Calculated properties

BaAg$_{4}$Sb$_{2}$ [P4$_{2}$/mnm, #136] | PBEsol | K$_{0}$ 68 GPa
Hf5ZrCo4 [P4/mmm], (110) surface, 4.4 Å film | r2SCAN | mean nearest-neighbour distance 2.517 Å | slab thickness between the outermost nuclei 2.252 Å | shortest nearest-neighbor distance 2.437 Å
YSc$_{2}$InN [P4/mmm, #123], neutral yttrium-on-scandium antisite, 30-site supercell | r²SCAN+SOC | DOS near E$_{F}$ (about ±0.4 eV) 0.462 states/eV per atom
Ti$_{5}$Ru$_{4}$Rh(110) slab [P4/mmm, #123], 6.5 Å thick film | HSE12 | WF 4.6 eV
MgInAlTe4 [I-4], Pb substituting for In, 1 in 5 | LDA (remark: doubtful: it includes the strain energy of another functional's geometry) | substitution energy 1.0 eV
InB$_{3}$N$_{4}$(11$\bar{2}$0) slab [P3m1, #156], 5.5 Å thick film | HSE12s (remark: doubtful: the cells may differ in a second way, such as a distortion that only some of them made, so their differences needn't come from the stated change) | computed minimum vertical band gap 2.001 eV
Zr2TiS3Se3, Ta substituting for Zr (next to 3 S and 3 Se) in a sheet, 1 in 6 | TM | computed largest E$_{g}$ near the Fermi energy 0.350 eV | computed energy separation between the highest filled and lowest empty states 0.000 eV
ScAlTa$_{2}$O$_{8}$ [Cmmm, #65] | PBEsol | volume per atom 11 Å^3/atom
ZrPtPd$_{2}$(001) slab [Cmcm, #63], 4.6 Å thick film | PBEsol | WF 4.9 eV
BaIrIn$_{2}$(110) slab [Cmcm, #63], 8.2 Å thick film | HSE06 (remark: doubtful: it includes the strain energy of another functional's geometry) | E$_{surf}$ 0.9 J/m2
NbW3Mo2 [Imma], (110) surface, 8.1 Å film | r2SCAN | DOS near E$_{F}$ (about ±0.2 eV) 0.721 states/eV per atom
TaW$_{2}$Mo$_{2}$ [R$\bar{3}$m, #166] | HSE06 (remark: doubtful: it includes the strain energy of another functional's geometry) | enthalpy of formation -0.1 eV atom⁻¹
Cs2SiH6 [Fm-3m] | r²SCAN+D4 | computed largest E$_{g}$ near the Fermi energy 2.820 eV | computed energy separation between the highest filled and lowest empty states 2.820 eV
GaAlSbP [Pm, #6] | PBEsol | average nearest-neighbor distance around Sb (CN = 4) 2.605 Å | average nearest-neighbor distance around P (CN = 4) 2.419 Å
Sr$_{2}$Pd$_{4}$InAs$_{3}$ [C222, #21], substitutional platinum impurity at the palladium site (site 1 of 3), site fraction 1/12 | HSE06 | substitution energy 0.1 eV
Mo$_{5}$Se$_{8}$Te$_{2}$, 2D slab | LDA | electron affinity χ 4.0 eV
NiCu$_{3}$Al$_{2}$ [P3m1, #156], substitutional zinc impurity at the aluminum site (site 1 of 4), with 25% zinc | MGGAC (remark: doubtful: the cells may be in different spin or electronic states, so their differences needn't come from the stated change) | DOS near E$_{F}$ (about ±0.4 eV) 0.439 states/eV per atom | M$_{tot}$ per cell 0.351 μB
TiSnS4 [P-3m1], neutral S vacancy (site 4 of 4), 36-atom cell | PBEsol+DMFT | largest persistent d-electron local moment in the paramagnet 0.325 μB | largest unscreened (instantaneous) d-shell local moment 1.461 μB
Ti$_{2}$MnFe(110) slab [Fm$\bar{3}$m, #225], 4.1 Å thick film | rev-vdW-DF2+SOC (remark: doubtful) | DOS near E$_{F}$ (about ±0.2 eV) 1.350 states/eV per atom | maximum site-projected spin moment 2.408 μB | largest orbital moment magnitude on any atom 0.038 μB
SrTa$_{4}$O$_{11}$ [P6$_{3}$22, #182], substitutional palladium impurity at the tantalum site (site 1 of 2), site fraction 1/8 | TASK | M$_{tot}$ per cell 1.015 μB | maximum site-projected spin moment 0.275 μB
Sc6Zr2Ag [P-62m], (10-10) surface, 7.3 Å film | HSE06 | WF 3.7 eV
ZnGa2S4 [P-42m], P substituting for S, 1 in 16 | LDA | M$_{tot}$ per cell 1 μB | maximum site-projected spin moment 0.666 μB
Y$_{6}$Ge$_{2}$Se$_{3}$S [P$\bar{1}$, #2] | OFR2 | DOS near E$_{F}$ (about ±0.4 eV) 0.291 states/eV per atom
ZnAl2SnN4 [Pm] | PBEsol (remark: doubtful) | low-frequency dielectric constant 11